First-principles data

When Sr3Fe2O5 [Immm] (for T = 600 K) is calculated with r²SCAN+U, the κL is 2.9 W m-1 K-1, the isotopically pure lattice thermal conductivity is 2.9 W m-1 K-1, the lattice thermal conductivity κL for 100 nm grains is 2.4 W m-1 K-1, the lattice thermal diffusivity is 1.1 mm²/s, the CV is 2.73 MJ/(m³ K) and the heat-capacity-weighted relative anharmonic linewidth (% of phonon frequency) is 6.8.

When SrFeF4 [I4/mcm] is calculated with HSE06, the high-frequency dielectric constant ε∞ is 2.23, the RI is 1.49, the birefringence magnitude is 0.012, the R (below Eg) is 0.039 and the high-frequency polarizability α∞ is 6.13 Å³ per formula unit.